## amorphous Ti37Al35Hf28 oxide
r2SCAN with HSE06's shift results
remark: a learned potential made the glass
calculated optical gap E_opt from Tauc extrapolation: 4.245 eV
refractive index n at λ = 633 nm: 2.079

## a-Al26.4Si8.3Ti3O62.3
r2SCAN+rVV10 results
remark: a learned potential made the glass; this method failed its lab check; its conductivities tend to be low
AF thermal conductivity at 100 K: 0.519 W m-1 K-1
AF thermal conductivity at 150 K: 0.799 W m-1 K-1
AF thermal conductivity at 200 K: 1.01 W m-1 K-1
AF thermal conductivity at 250 K: 1.17 W m-1 K-1
AF thermal conductivity at 400 K: 1.43 W m-1 K-1
AF thermal conductivity at 500 K: 1.52 W m-1 K-1